Relaxed structures from a DFT study of Si(OEt)4 adsorbed on bare TiN(111), ending in Ti

They can include metastable forms and reference structures, such as a clean host or a free molecule. Learned potentials proposed many of the starting structures, and made any amorphous part.

A slab (C8H20N57O23SiTi76, net moment 9.7 μB), relaxed in r2SCAN+rVV10 with the first 76 atoms held:
185
Lattice="13.0203 0 0 -6.5102 11.2759 0 0 0 32" pbc="T T F"
O 1.713 0.198 5
O 6.853 0.791 5
O 11.992 1.385 5
O 4.112 1.978 5
O 9.251 2.572 5
O 1.371 3.165 5
O 6.51 3.759 5
O -1.371 4.352 5
O 3.769 4.946 5
O 8.909 5.539 5
O 1.028 6.133 5
O 6.168 6.726 5
O -1.713 7.319 5
O 3.426 7.913 5
O -4.454 8.506 5
O 0.685 9.1 5
O 5.825 9.693 5
O -2.056 10.287 5
O 3.084 10.88 5
Ti 3.426 0.396 5.95
Ti 8.566 0.989 5.95
Ti 0.685 1.583 5.95
Ti 5.825 2.176 5.95
Ti 10.964 2.769 5.95
Ti 3.084 3.363 5.95
Ti 8.223 3.957 5.95
Ti 0.343 4.55 5.95
Ti 5.482 5.143 5.95
Ti -2.398 5.737 5.95
Ti 2.741 6.33 5.95
Ti 7.881 6.924 5.95
Ti 0 7.517 5.95
Ti 5.14 8.111 5.95
Ti -2.741 8.704 5.95
Ti 2.398 9.298 5.95
Ti -5.482 9.891 5.95
Ti -0.343 10.485 5.95
Ti 4.797 11.078 5.95
N 0 0 7.17
N 5.14 0.594 7.17
N 10.279 1.187 7.17
N 2.398 1.78 7.17
N 7.538 2.374 7.17
N -0.343 2.967 7.17
N 4.797 3.561 7.17
N 9.937 4.154 7.17
N 2.056 4.748 7.17
N 7.195 5.341 7.17
N -0.685 5.935 7.17
N 4.454 6.528 7.17
N -3.426 7.122 7.17
N 1.713 7.715 7.17
N 6.853 8.309 7.17
N -1.028 8.902 7.17
N 4.112 9.495 7.17
N -3.769 10.089 7.17
N 1.371 10.682 7.17
Ti 1.713 0.198 8.389
Ti 6.853 0.791 8.389
Ti 11.992 1.385 8.389
Ti 4.112 1.978 8.389
Ti 9.251 2.572 8.389
Ti 1.371 3.165 8.389
Ti 6.51 3.759 8.389
Ti -1.371 4.352 8.389
Ti 3.769 4.946 8.389
Ti 8.909 5.539 8.389
Ti 1.028 6.133 8.389
Ti 6.168 6.726 8.389
Ti -1.713 7.319 8.389
Ti 3.426 7.913 8.389
Ti -4.454 8.506 8.389
Ti 0.685 9.1 8.389
Ti 5.825 9.693 8.389
Ti -2.056 10.287 8.389
Ti 3.084 10.88 8.389
N 3.427 0.394 9.626
N 8.562 0.994 9.626
N 0.685 1.588 9.627
N 5.825 2.176 9.626
N 10.968 2.775 9.629
N 3.086 3.36 9.63
N 8.223 3.962 9.631
N 0.344 4.551 9.634
N 5.476 5.143 9.632
N -2.396 5.735 9.628
N 2.742 6.329 9.631
N 7.879 6.922 9.624
N 0.001 7.514 9.628
N 5.139 8.109 9.625
N -2.74 8.703 9.623
N 2.395 9.3 9.619
N -5.482 9.889 9.625
N -0.344 10.484 9.624
N 4.796 11.082 9.62
Ti 0.003 0 10.851
Ti 5.138 0.593 10.864
Ti 10.274 1.202 10.864
Ti 2.396 1.773 10.862
Ti 7.537 2.375 10.863
Ti -0.342 2.979 10.867
Ti 4.796 3.563 10.871
Ti 9.936 4.153 10.87
Ti 2.064 4.737 10.863
Ti 7.189 5.343 10.873
Ti -0.679 5.926 10.877
Ti 4.453 6.534 10.865
Ti -3.427 7.123 10.86
Ti 1.716 7.721 10.861
Ti 6.853 8.308 10.864
Ti -1.028 8.897 10.863
Ti 4.107 9.494 10.851
Ti -3.77 10.083 10.863
Ti 1.369 10.691 10.861
N 1.719 0.18 12.068
N 6.856 0.792 12.085
N 11.989 1.386 12.079
N 4.117 1.963 12.067
N 9.237 2.58 12.085
N 1.377 3.167 12.118
N 6.504 3.764 12.091
N -1.384 4.354 12.101
N 3.757 4.927 12.117
N 8.905 5.541 12.081
N 1.043 6.142 12.083
N 6.158 6.727 12.085
N -1.707 7.321 12.081
N 3.434 7.936 12.064
N -4.455 8.507 12.086
N 0.682 9.102 12.076
N 5.823 9.695 12.063
N -2.058 10.283 12.077
N 3.079 10.887 12.068
Ti 3.42 0.386 13.196
Ti 8.582 0.999 13.208
Ti 0.655 1.567 13.198
Ti 5.827 2.173 13.193
Ti 10.997 2.782 13.213
Ti 8.219 3.961 13.201
Ti 0.361 4.564 13.247
Ti 5.465 5.149 13.237
Ti -2.41 5.768 13.198
Ti 2.747 6.376 13.194
Ti 7.87 6.921 13.208
Ti 0.012 7.515 13.214
Ti 5.143 8.139 13.186
Ti -2.736 8.701 13.208
Ti 2.388 9.304 13.192
Ti -5.493 9.9 13.201
Ti -0.347 10.479 13.208
Ti 4.788 11.062 13.18
Ti 3.105 3.281 13.256
O -0.344 2.893 14.499
O 3.747 5.686 15.006
Si 2.132 4.924 15.248
O 2.738 3.333 15.376
H 5.271 8.096 15.489
H 3.748 0.788 15.759
C -0.463 2.715 15.936
H 5.534 5.721 16.032
H -0.747 1.671 16.102
H 10.534 3.439 16.151
C 4.536 6.155 16.156
C 4.599 7.651 16.247
H 3.613 8.113 16.17
H 4.559 3.047 16.312
H -1.241 4.694 16.262
H 0.524 2.884 16.37
C 3.506 2.802 16.494
C -1.481 3.659 16.523
H 1.181 7.235 16.505
C 3.304 1.316 16.614
H 2.246 1.056 16.676
O 1.752 5.253 16.813
H 4.074 5.727 17.047
H 5.05 7.935 17.202
H 0.011 6.218 17.344
C 1.077 6.442 17.256
H 3.161 3.321 17.392
H 3.813 0.947 17.507
H -1.484 3.563 17.611
H 2.698 7.139 18.501
C 1.644 6.872 18.588
H 1.103 7.745 18.955
H 1.55 6.072 19.324

The free adsorbate (C8H20O4Si), relaxed in r2SCAN+rVV10:
33
C8H20O4Si
Si -0.106 -0.089 -0.851
C 0.58 -3.483 -0.083
C 1.231 -2.415 -0.934
O 0.248 -1.541 -1.483
H -0.131 -4.057 -0.678
H 0.04 -3.033 0.752
H 1.331 -4.168 0.316
H 1.766 -2.864 -1.774
H 1.969 -1.849 -0.351
C 0.309 0.555 2.984
C 0.778 -0.142 1.728
O -0.279 -0.158 0.775
H 1.098 0.558 3.737
H 0.032 1.588 2.768
H -0.563 0.047 3.396
H 1.655 0.366 1.308
H 1.073 -1.174 1.955
C 2.418 2.921 -1.046
C 1.039 2.327 -0.887
O 1.084 0.945 -1.244
H 3.131 2.419 -0.39
H 2.762 2.81 -2.074
H 2.405 3.984 -0.796
H 0.687 2.437 0.147
H 0.318 2.837 -1.535
C -3.535 0.485 -0.164
C -2.754 -0.228 -1.246
O -1.503 0.423 -1.48
H -3.701 1.526 -0.441
H -4.505 0.006 -0.019
H -2.988 0.459 0.779
H -2.588 -1.278 -0.977
H -3.3 -0.215 -2.193

A slab (C8H20N57O23SiTi76, net moment 6.1 μB), relaxed in rev-vdW-DF2 with the first 76 atoms held:
185
Lattice="13.0385 0 0 -6.5193 11.2917 0 0 0 32.0448" pbc="T T F"
O 1.715 0.198 5.007
O 6.863 0.792 5.007
O 12.009 1.387 5.007
O 4.118 1.981 5.007
O 9.264 2.576 5.007
O 1.373 3.169 5.007
O 6.519 3.764 5.007
O -1.373 4.358 5.007
O 3.774 4.953 5.007
O 8.921 5.547 5.007
O 1.029 6.142 5.007
O 6.177 6.735 5.007
O -1.715 7.329 5.007
O 3.431 7.924 5.007
O -4.46 8.518 5.007
O 0.686 9.113 5.007
O 5.833 9.707 5.007
O -2.059 10.301 5.007
O 3.088 10.895 5.007
Ti 3.431 0.397 5.958
Ti 8.578 0.99 5.958
Ti 0.686 1.585 5.958
Ti 5.833 2.179 5.958
Ti 10.979 2.773 5.958
Ti 3.088 3.368 5.958
Ti 8.234 3.962 5.958
Ti 0.344 4.556 5.958
Ti 5.49 5.15 5.958
Ti -2.401 5.745 5.958
Ti 2.745 6.339 5.958
Ti 7.892 6.934 5.958
Ti 0 7.527 5.958
Ti 5.147 8.122 5.958
Ti -2.745 8.716 5.958
Ti 2.401 9.311 5.958
Ti -5.49 9.905 5.958
Ti -0.344 10.5 5.958
Ti 4.804 11.094 5.958
N 0 0 7.18
N 5.147 0.595 7.18
N 10.293 1.189 7.18
N 2.401 1.782 7.18
N 7.549 2.377 7.18
N -0.344 2.971 7.18
N 4.804 3.566 7.18
N 9.951 4.16 7.18
N 2.059 4.755 7.18
N 7.205 5.348 7.18
N -0.686 5.943 7.18
N 4.46 6.537 7.18
N -3.431 7.132 7.18
N 1.715 7.726 7.18
N 6.863 8.321 7.18
N -1.029 8.915 7.18
N 4.118 9.508 7.18
N -3.774 10.103 7.18
N 1.373 10.697 7.18
Ti 1.715 0.198 8.401
Ti 6.863 0.792 8.401
Ti 12.009 1.387 8.401
Ti 4.118 1.981 8.401
Ti 9.264 2.576 8.401
Ti 1.373 3.169 8.401
Ti 6.519 3.764 8.401
Ti -1.373 4.358 8.401
Ti 3.774 4.953 8.401
Ti 8.921 5.547 8.401
Ti 1.029 6.142 8.401
Ti 6.177 6.735 8.401
Ti -1.715 7.329 8.401
Ti 3.431 7.924 8.401
Ti -4.46 8.518 8.401
Ti 0.686 9.113 8.401
Ti 5.833 9.707 8.401
Ti -2.059 10.301 8.401
Ti 3.088 10.895 8.401
N 3.429 0.397 9.635
N 8.576 0.991 9.633
N 0.684 1.589 9.64
N 5.832 2.179 9.633
N 10.982 2.779 9.641
N 3.085 3.371 9.636
N 8.235 3.964 9.638
N 0.338 4.562 9.649
N 5.49 5.153 9.636
N -2.4 5.745 9.647
N 2.74 6.339 9.641
N 7.895 6.934 9.64
N -0.003 7.525 9.647
N 5.15 8.121 9.636
N -2.742 8.712 9.64
N 2.401 9.309 9.633
N -5.488 9.903 9.638
N -0.345 10.497 9.636
N 4.806 11.095 9.634
Ti 0.008 0.002 10.874
Ti 5.141 0.596 10.871
Ti 10.289 1.191 10.861
Ti 2.398 1.782 10.875
Ti 7.541 2.378 10.871
Ti -0.342 2.976 10.877
Ti 4.802 3.568 10.874
Ti 9.947 4.162 10.884
Ti 2.049 4.75 10.881
Ti 7.204 5.35 10.874
Ti -0.701 5.951 10.902
Ti 4.458 6.537 10.875
Ti -3.43 7.129 10.886
Ti 1.712 7.733 10.88
Ti 6.863 8.324 10.879
Ti -1.025 8.913 10.884
Ti 4.12 9.507 10.867
Ti -3.772 10.101 10.873
Ti 1.373 10.697 10.87
N 1.721 0.189 12.105
N 6.864 0.799 12.096
N 12.006 1.379 12.103
N 4.117 1.982 12.102
N 9.25 2.571 12.089
N 1.39 3.157 12.103
N 6.516 3.764 12.103
N -1.378 4.37 12.145
N 3.773 4.957 12.104
N 8.914 5.545 12.108
N 1.025 6.153 12.109
N 6.173 6.737 12.104
N 3.429 7.923 12.105
N -4.461 8.523 12.108
N 0.69 9.128 12.104
N 5.835 9.706 12.102
N -2.06 10.304 12.102
N 3.087 10.896 12.09
N -1.713 7.321 12.165
Ti 3.424 0.402 13.207
Ti 8.591 0.994 13.2
Ti 0.684 1.629 13.216
Ti 5.836 2.179 13.218
Ti 10.992 2.761 13.218
Ti 3.113 3.375 13.2
Ti 8.235 3.949 13.192
Ti 0.355 4.541 13.249
Ti 5.491 5.152 13.214
Ti 2.74 6.331 13.215
Ti 7.887 6.93 13.203
Ti 5.143 8.122 13.212
Ti -2.765 8.735 13.207
Ti 2.412 9.315 13.197
Ti -5.494 9.915 13.212
Ti -0.341 10.526 13.181
Ti 4.794 11.071 13.195
Ti -2.447 5.721 13.308
Ti 0.034 7.549 13.259
O -0.447 2.82 14.54
Si -0.404 5.951 15.339
O -0.544 7.691 15.28
O -2.082 5.518 15.39
H 1.392 9.612 15.835
H 11.872 0.525 15.932
C -0.315 2.525 15.966
H 0.72 2.174 16.125
H 9.324 4.542 16.149
H -1.088 9.491 16.101
H 8.892 7.036 16.24
H 10.685 1.825 16.253
C 11.719 1.496 16.437
C -0.459 8.632 16.395
H -0.442 3.471 16.511
C -2.96 5.252 16.526
H 2.104 6.053 16.739
C 0.958 9.066 16.692
O 0.053 5.655 16.914
H 1.61 8.216 16.932
C -3.607 6.514 17.047
H 1.682 4.373 17.102
H -2.351 4.757 17.299
C 1.413 5.42 17.325
H -0.913 8.14 17.267
H 11.852 1.334 17.519
H -2.867 7.204 17.476
H 0.948 9.758 17.549
H 8.707 6.255 17.834
C 1.533 5.706 18.807
H 1.289 6.756 19.026
H 2.562 5.511 19.145
H 0.85 5.065 19.383

A slab (C8H20N57O23SiTi76, net moment 5.8 μB), relaxed in vdW-DF2 with the first 76 atoms held:
185
Lattice="13.3432 0 0 -6.6716 11.5556 0 0 0 32.7936" pbc="T T F"
O 1.756 0.203 5.124
O 7.023 0.811 5.124
O 12.289 1.419 5.124
O 4.214 2.027 5.124
O 9.48 2.636 5.124
O 1.405 3.243 5.124
O 6.671 3.852 5.124
O -1.405 4.46 5.124
O 3.862 5.069 5.124
O 9.13 5.676 5.124
O 1.054 6.285 5.124
O 6.321 6.893 5.124
O -1.756 7.5 5.124
O 3.511 8.109 5.124
O -4.564 8.717 5.124
O 0.702 9.326 5.124
O 5.97 9.933 5.124
O -2.107 10.542 5.124
O 3.16 11.15 5.124
Ti 3.511 0.406 6.098
Ti 8.778 1.014 6.098
Ti 0.702 1.622 6.098
Ti 5.97 2.23 6.098
Ti 11.236 2.838 6.098
Ti 3.16 3.446 6.098
Ti 8.427 4.055 6.098
Ti 0.351 4.663 6.098
Ti 5.618 5.271 6.098
Ti -2.457 5.879 6.098
Ti 2.809 6.487 6.098
Ti 8.076 7.096 6.098
Ti 0 7.703 6.098
Ti 5.267 8.312 6.098
Ti -2.809 8.92 6.098
Ti 2.458 9.529 6.098
Ti -5.618 10.136 6.098
Ti -0.352 10.745 6.098
Ti 4.916 11.353 6.098
N 0 0 7.348
N 5.268 0.609 7.348
N 10.534 1.216 7.348
N 2.458 1.824 7.348
N 7.725 2.433 7.348
N -0.352 3.041 7.348
N 4.916 3.649 7.348
N 10.183 4.257 7.348
N 2.107 4.866 7.348
N 7.373 5.473 7.348
N -0.702 6.082 7.348
N 4.564 6.69 7.348
N -3.511 7.299 7.348
N 1.756 7.906 7.348
N 7.023 8.515 7.348
N -1.054 9.123 7.348
N 4.214 9.73 7.348
N -3.862 10.339 7.348
N 1.405 10.947 7.348
Ti 1.756 0.203 8.597
Ti 7.023 0.811 8.597
Ti 12.289 1.419 8.597
Ti 4.214 2.027 8.597
Ti 9.48 2.636 8.597
Ti 1.405 3.243 8.597
Ti 6.671 3.852 8.597
Ti -1.405 4.46 8.597
Ti 3.862 5.069 8.597
Ti 9.13 5.676 8.597
Ti 1.054 6.285 8.597
Ti 6.321 6.893 8.597
Ti -1.756 7.5 8.597
Ti 3.511 8.109 8.597
Ti -4.564 8.717 8.597
Ti 0.702 9.326 8.597
Ti 5.97 9.933 8.597
Ti -2.107 10.542 8.597
Ti 3.16 11.15 8.597
N 3.508 0.409 9.855
N 8.776 1.014 9.854
N 0.699 1.629 9.863
N 5.969 2.231 9.854
N 11.24 2.846 9.865
N 3.156 3.451 9.859
N 8.432 4.057 9.861
N 0.344 4.67 9.879
N 5.62 5.272 9.857
N -2.451 5.879 9.876
N 2.802 6.485 9.863
N 8.082 7.095 9.86
N -0.004 7.697 9.874
N 5.269 8.309 9.854
N -2.805 8.916 9.861
N 2.454 9.524 9.854
N -5.617 10.135 9.857
N -0.354 10.742 9.857
N 4.918 11.355 9.853
Ti 0.007 0.005 11.121
Ti 5.261 0.611 11.12
Ti 10.529 1.221 11.107
Ti 2.452 1.827 11.127
Ti 7.719 2.435 11.123
Ti -0.349 3.046 11.141
Ti 4.916 3.653 11.124
Ti 10.186 4.262 11.142
Ti 2.09 4.861 11.136
Ti 7.373 5.473 11.123
Ti 4.564 6.688 11.123
Ti -3.509 7.292 11.136
Ti 1.75 7.906 11.134
Ti 7.024 8.518 11.127
Ti -1.047 9.12 11.136
Ti 4.215 9.726 11.108
Ti -3.862 10.339 11.116
Ti 1.404 10.947 11.12
Ti -0.718 6.095 11.183
N 1.761 0.192 12.378
N 7.024 0.818 12.377
N 12.286 1.409 12.382
N 4.214 2.028 12.381
N 9.467 2.631 12.369
N 1.419 3.227 12.396
N 6.671 3.853 12.384
N 3.865 5.072 12.382
N 9.126 5.676 12.391
N 1.047 6.305 12.416
N 6.319 6.893 12.383
N 3.511 8.107 12.378
N -4.57 8.724 12.381
N 0.705 9.341 12.386
N 5.971 9.931 12.375
N -2.11 10.55 12.376
N 3.158 11.15 12.362
N -1.408 4.473 12.454
N -1.75 7.499 12.457
Ti 3.498 0.415 13.511
Ti 8.796 1.015 13.506
Ti 0.705 1.648 13.534
Ti 5.975 2.231 13.525
Ti 11.234 2.812 13.54
Ti 3.19 3.453 13.506
Ti 8.434 4.043 13.5
Ti 5.625 5.272 13.522
Ti 2.823 6.475 13.515
Ti 8.072 7.098 13.507
Ti 5.262 8.311 13.518
Ti -2.838 8.949 13.491
Ti 2.476 9.535 13.495
Ti -5.628 10.152 13.515
Ti -0.356 10.773 13.49
Ti 4.902 11.321 13.488
Ti 0.377 4.656 13.583
Ti -2.516 5.864 13.65
Ti 0.044 7.753 13.606
O -0.471 2.816 14.877
O -0.214 7.738 15.728
O -2.094 5.757 15.778
Si -0.353 5.995 15.766
C -0.283 2.471 16.317
H 0.545 1.757 16.366
H 1.505 9.809 16.4
H 11.519 0.938 16.491
H -0.983 9.492 16.515
H 9.554 4.87 16.556
H -4.106 7.377 16.686
H 0.017 3.384 16.822
C 11.802 1.889 16.948
H 10.956 2.574 16.857
C -3.005 5.525 16.937
C -0.308 8.702 16.853
C 1.059 9.26 17.233
O 0.008 5.613 17.367
H 2.03 6.204 17.362
C -3.586 6.826 17.474
H 1.747 8.469 17.538
H 1.738 4.508 17.748
H -2.423 5 17.695
H -0.763 8.173 17.69
C 1.364 5.526 17.906
H -2.813 7.468 17.899
H 11.994 1.715 18.012
H 0.937 9.957 18.067
H 9.035 6.595 18.263
C 1.327 5.867 19.392
H 0.977 6.89 19.548
H 2.328 5.775 19.822
H 0.657 5.189 19.925

A slab (C8H20N57O23SiTi76, net moment 6.1 μB), relaxed in rev-vdW-DF2 with the first 76 atoms held:
185
Lattice="13.0385 0 0 -6.5193 11.2917 0 0 0 32.0448" pbc="T T F"
O 1.715 0.198 5.007
O 6.863 0.792 5.007
O 12.009 1.387 5.007
O 4.118 1.981 5.007
O 9.264 2.576 5.007
O 1.373 3.169 5.007
O 6.519 3.764 5.007
O -1.373 4.358 5.007
O 3.774 4.953 5.007
O 8.921 5.547 5.007
O 1.029 6.142 5.007
O 6.177 6.735 5.007
O -1.715 7.329 5.007
O 3.431 7.924 5.007
O -4.46 8.518 5.007
O 0.686 9.113 5.007
O 5.833 9.707 5.007
O -2.059 10.301 5.007
O 3.088 10.895 5.007
Ti 3.431 0.397 5.958
Ti 8.578 0.99 5.958
Ti 0.686 1.585 5.958
Ti 5.833 2.179 5.958
Ti 10.979 2.773 5.958
Ti 3.088 3.368 5.958
Ti 8.234 3.962 5.958
Ti 0.344 4.556 5.958
Ti 5.49 5.15 5.958
Ti -2.401 5.745 5.958
Ti 2.745 6.339 5.958
Ti 7.892 6.934 5.958
Ti 0 7.527 5.958
Ti 5.147 8.122 5.958
Ti -2.745 8.716 5.958
Ti 2.401 9.311 5.958
Ti -5.49 9.905 5.958
Ti -0.344 10.5 5.958
Ti 4.804 11.094 5.958
N 0 0 7.18
N 5.147 0.595 7.18
N 10.293 1.189 7.18
N 2.401 1.782 7.18
N 7.549 2.377 7.18
N -0.344 2.971 7.18
N 4.804 3.566 7.18
N 9.951 4.16 7.18
N 2.059 4.755 7.18
N 7.205 5.348 7.18
N -0.686 5.943 7.18
N 4.46 6.537 7.18
N -3.431 7.132 7.18
N 1.715 7.726 7.18
N 6.863 8.321 7.18
N -1.029 8.915 7.18
N 4.118 9.508 7.18
N -3.774 10.103 7.18
N 1.373 10.697 7.18
Ti 1.715 0.198 8.401
Ti 6.863 0.792 8.401
Ti 12.009 1.387 8.401
Ti 4.118 1.981 8.401
Ti 9.264 2.576 8.401
Ti 1.373 3.169 8.401
Ti 6.519 3.764 8.401
Ti -1.373 4.358 8.401
Ti 3.774 4.953 8.401
Ti 8.921 5.547 8.401
Ti 1.029 6.142 8.401
Ti 6.177 6.735 8.401
Ti -1.715 7.329 8.401
Ti 3.431 7.924 8.401
Ti -4.46 8.518 8.401
Ti 0.686 9.113 8.401
Ti 5.833 9.707 8.401
Ti -2.059 10.301 8.401
Ti 3.088 10.895 8.401
N 3.43 0.399 9.638
N 8.581 0.992 9.636
N 0.685 1.588 9.646
N 5.834 2.179 9.633
N 10.984 2.774 9.646
N 3.082 3.369 9.64
N 8.237 3.963 9.633
N 0.341 4.551 9.649
N 5.488 5.154 9.634
N -2.398 5.742 9.641
N 2.742 6.337 9.64
N 7.892 6.938 9.636
N -0.001 7.526 9.636
N 5.147 8.126 9.638
N -2.746 8.717 9.636
N 2.402 9.31 9.635
N -5.492 9.909 9.64
N -0.343 10.5 9.633
N 4.806 11.1 9.64
Ti 0.002 0.006 10.886
Ti 5.15 0.591 10.871
Ti 10.294 1.197 10.883
Ti 2.402 1.783 10.885
Ti 7.549 2.382 10.87
Ti -0.341 2.959 10.902
Ti 4.803 3.564 10.861
Ti 9.947 4.157 10.88
Ti 2.054 4.757 10.877
Ti 7.207 5.355 10.867
Ti -0.678 5.941 10.88
Ti 4.456 6.547 10.873
Ti -3.429 7.133 10.875
Ti 1.719 7.727 10.875
Ti 6.86 8.322 10.879
Ti -1.031 8.916 10.873
Ti 4.118 9.515 10.873
Ti -3.774 10.105 10.874
Ti 1.374 10.695 10.871
N 1.72 0.197 12.108
N 6.856 0.793 12.097
N 4.128 1.975 12.09
N 9.248 2.574 12.104
N 1.364 3.162 12.144
N 6.518 3.765 12.09
N -1.38 4.351 12.11
N 3.782 4.956 12.101
N 8.924 5.549 12.105
N 1.031 6.165 12.102
N 6.175 6.74 12.102
N -1.719 7.33 12.102
N 3.435 7.936 12.105
N -4.46 8.517 12.104
N 0.685 9.115 12.102
N 5.829 9.706 12.108
N -2.058 10.301 12.103
N 3.086 10.896 12.102
N 12.014 1.397 12.165
Ti 3.442 0.403 13.193
Ti 8.555 0.98 13.181
Ti 5.824 2.19 13.199
Ti 3.092 3.386 13.218
Ti 8.225 3.971 13.197
Ti 0.351 4.576 13.249
Ti 5.514 5.153 13.194
Ti -2.391 5.745 13.215
Ti 2.71 6.315 13.215
Ti 7.894 6.93 13.212
Ti -0.019 7.546 13.2
Ti 5.14 8.113 13.212
Ti -2.745 8.718 13.214
Ti 2.401 9.301 13.206
Ti -5.483 9.903 13.203
Ti -0.344 10.502 13.219
Ti 4.799 11.067 13.204
Ti 0.727 1.559 13.309
Ti 10.943 2.793 13.261
O 2.239 4.742 14.541
O 11.104 2.239 15.288
Si -0.491 3.217 15.341
O 0.72 1.978 15.392
H 8.459 2.925 15.828
H 4.59 5.261 15.93
C 2.43 5.012 15.965
H 9.834 0.861 16.125
H 2.377 1.042 16.146
H 2.222 6.086 16.116
H 4.048 3.59 16.265
H -6.101 10.731 16.257
C 10.25 1.845 16.405
C 3.821 4.653 16.439
C 1.39 1.352 16.527
H 1.67 4.438 16.514
C 9.152 2.845 16.686
H -1.829 5.338 16.714
O -0.454 3.767 16.913
H 9.549 3.845 16.907
C 0.612 0.171 17.059
H -0.178 5.818 17.131
H 10.903 1.719 17.281
H 1.526 2.129 17.295
C -0.952 5.055 17.323
H 12.688 0.479 17.491
H 3.895 4.857 17.52
H 8.563 2.499 17.551
H -5.321 10.963 17.846
C -1.303 4.999 18.795
H -2.092 4.257 18.984
H -1.663 5.982 19.133
H -0.422 4.726 19.394

A slab (C8H20N57O23SiTi76, net moment 5.8 μB), relaxed in vdW-DF2 with the first 76 atoms held:
185
Lattice="13.3432 0 0 -6.6716 11.5556 0 0 0 32.7936" pbc="T T F"
O 1.756 0.203 5.124
O 7.023 0.811 5.124
O 12.289 1.419 5.124
O 4.214 2.027 5.124
O 9.48 2.636 5.124
O 1.405 3.243 5.124
O 6.671 3.852 5.124
O -1.405 4.46 5.124
O 3.862 5.069 5.124
O 9.13 5.676 5.124
O 1.054 6.285 5.124
O 6.321 6.893 5.124
O -1.756 7.5 5.124
O 3.511 8.109 5.124
O -4.564 8.717 5.124
O 0.702 9.326 5.124
O 5.97 9.933 5.124
O -2.107 10.542 5.124
O 3.16 11.15 5.124
Ti 3.511 0.406 6.098
Ti 8.778 1.014 6.098
Ti 0.702 1.622 6.098
Ti 5.97 2.23 6.098
Ti 11.236 2.838 6.098
Ti 3.16 3.446 6.098
Ti 8.427 4.055 6.098
Ti 0.351 4.663 6.098
Ti 5.618 5.271 6.098
Ti -2.457 5.879 6.098
Ti 2.809 6.487 6.098
Ti 8.076 7.096 6.098
Ti 0 7.703 6.098
Ti 5.267 8.312 6.098
Ti -2.809 8.92 6.098
Ti 2.458 9.529 6.098
Ti -5.618 10.136 6.098
Ti -0.352 10.745 6.098
Ti 4.916 11.353 6.098
N 0 0 7.348
N 5.268 0.609 7.348
N 10.534 1.216 7.348
N 2.458 1.824 7.348
N 7.725 2.433 7.348
N -0.352 3.041 7.348
N 4.916 3.649 7.348
N 10.183 4.257 7.348
N 2.107 4.866 7.348
N 7.373 5.473 7.348
N -0.702 6.082 7.348
N 4.564 6.69 7.348
N -3.511 7.299 7.348
N 1.756 7.906 7.348
N 7.023 8.515 7.348
N -1.054 9.123 7.348
N 4.214 9.73 7.348
N -3.862 10.339 7.348
N 1.405 10.947 7.348
Ti 1.756 0.203 8.597
Ti 7.023 0.811 8.597
Ti 12.289 1.419 8.597
Ti 4.214 2.027 8.597
Ti 9.48 2.636 8.597
Ti 1.405 3.243 8.597
Ti 6.671 3.852 8.597
Ti -1.405 4.46 8.597
Ti 3.862 5.069 8.597
Ti 9.13 5.676 8.597
Ti 1.054 6.285 8.597
Ti 6.321 6.893 8.597
Ti -1.756 7.5 8.597
Ti 3.511 8.109 8.597
Ti -4.564 8.717 8.597
Ti 0.702 9.326 8.597
Ti 5.97 9.933 8.597
Ti -2.107 10.542 8.597
Ti 3.16 11.15 8.597
N 3.508 0.41 9.861
N 8.783 1.014 9.857
N 0.699 1.629 9.875
N 5.971 2.229 9.854
N 11.244 2.839 9.874
N 3.152 3.448 9.865
N 8.433 4.055 9.854
N 0.35 4.655 9.879
N 5.616 5.273 9.853
N -2.452 5.876 9.863
N 2.805 6.482 9.863
N 8.078 7.1 9.854
N -0.001 7.699 9.859
N 5.268 8.315 9.857
N -2.81 8.922 9.857
N 2.457 9.525 9.855
N -5.62 10.142 9.861
N -0.352 10.745 9.854
N 4.919 11.359 9.861
Ti 0.005 0.007 11.136
Ti 5.27 0.605 11.124
Ti 10.534 1.227 11.135
Ti 2.452 1.828 11.142
Ti 7.726 2.436 11.12
Ti 4.916 3.646 11.107
Ti 10.188 4.255 11.134
Ti 2.103 4.868 11.139
Ti 7.379 5.48 11.109
Ti -0.689 6.074 11.135
Ti 4.559 6.697 11.121
Ti -3.508 7.301 11.124
Ti 1.758 7.904 11.126
Ti 7.02 8.518 11.128
Ti -1.056 9.124 11.124
Ti 4.214 9.735 11.116
Ti -3.86 10.342 11.124
Ti 1.406 10.943 11.12
Ti -0.353 3.025 11.181
N 1.758 0.202 12.391
N 7.016 0.812 12.378
N 4.225 2.021 12.368
N 9.465 2.633 12.385
N 6.672 3.852 12.363
N -1.418 4.447 12.413
N 3.873 5.072 12.382
N 9.131 5.68 12.378
N 1.061 6.309 12.396
N 6.322 6.898 12.376
N -1.76 7.504 12.382
N 3.518 8.122 12.378
N -4.564 8.718 12.384
N 0.701 9.328 12.381
N 5.966 9.929 12.382
N -2.107 10.544 12.385
N 3.156 11.147 12.377
N 12.289 1.428 12.457
N 1.394 3.237 12.452
Ti 3.519 0.418 13.501
Ti 8.758 0.995 13.489
Ti 5.96 2.244 13.506
Ti 3.181 3.455 13.538
Ti 8.414 4.069 13.496
Ti 5.654 5.274 13.49
Ti -2.453 5.897 13.515
Ti 2.787 6.477 13.533
Ti 8.08 7.091 13.518
Ti -0.02 7.726 13.506
Ti 5.26 8.296 13.515
Ti -2.812 8.926 13.523
Ti 2.457 9.512 13.511
Ti -5.616 10.133 13.509
Ti -0.354 10.748 13.526
Ti 4.909 11.315 13.491
Ti 11.171 2.853 13.606
Ti 0.343 4.69 13.577
Ti 0.746 1.581 13.651
O 2.378 4.877 14.881
O 11.328 2.608 15.722
O 0.651 2.029 15.778
Si -0.454 3.395 15.758
C 2.576 5.184 16.328
H 8.702 3.146 16.429
H 4.744 4.955 16.418
H 2.6 6.274 16.419
H 2.299 1.047 16.541
H 10.156 1.097 16.509
H 3.844 3.473 16.779
H -6.363 11.052 16.75
C 1.343 1.393 16.936
C 10.537 2.062 16.852
C 3.844 4.559 16.897
H 1.699 4.814 16.854
C 9.404 2.999 17.255
H -1.799 5.417 17.329
O -0.323 3.915 17.356
C 0.534 0.24 17.518
H 9.78 3.974 17.57
H -0.157 5.978 17.642
H 11.228 1.903 17.68
H 1.514 2.179 17.673
C -0.871 5.176 17.856
H 12.941 0.588 17.956
H 3.897 4.793 17.965
H 8.853 2.552 18.088
H -5.552 11.311 18.304
C -1.11 5.044 19.357
H -1.839 4.257 19.567
H -1.492 5.986 19.757
H -0.18 4.798 19.873
